[r2SCAN] BiSbSeTe2 (Pm, #6) (remark: doubtful: it includes the strain energy of another functional's geometry): E_f = -0.25 eV/atom
[PET-OMat-S+D3(BJ) (machine-learned potential)] SnGe2N4 (P2_1/m, #11): E_f = -0.05 eV/atom
[PBEsol] Mg4ZnO5 (I4/m, #87): E_f = -2.54 eV/atom
[WC] Ga6P5N (P31m) (remark: doubtful: it includes the strain energy of another functional's geometry): E_f = -0.38 eV/atom